DFT results

## H/Si(100)-(2×1) (1 H per dimer atom) vs a-SiO2 (OH density 4.1 nm⁻²), initial uptake of MoCl5 after the inhibitor butylphosphonic acid (100 Pa; a full layer wherever it stays), precursor partial pressure 10 Pa
transition-state theory on r2SCAN+rVV10 (no better than guessing on published processes) results
remark: this method missed its lab check on sticking probabilities; first steps on ideal surfaces, not a film's selectivity; one patch of a glass that a learned potential made; the slab has a lower form; this approach missed its lab check on selectivity; uptake on SiO2 is rough
log10 of the uptake rate on H-terminated Si over that on SiO2 (250 °C): -0.2
log10 of the uptake rate on H-terminated Si over that on SiO2 (400 °C): -0.1
log10 of the uptake rate on H-terminated Si over that on SiO2 (550 °C): 0.0